Calculations on Ni2C (I4/mcm) (at 8 GPa) with CHGNet 0.3.0 (machine-learned potential) yield a volume of 8.4 Å³/atom. Calculations on GaAl2P2Sb (I-4m2) (at 1 GPa) with DFT-PBEsol yield a volume of 22.6 Å³/atom. With r2SCAN+rVV10, we obtain for intermetallic ScZrFeCo (P4mm) a volume of 15.2 Å³/atom. With PET-OMAD-S+D3(BJ) (machine-learned potential), we obtain for ordered K0.5Na0.5CuTe0.5Se0.5 (C2/m) a volume of 21.7 Å³/atom.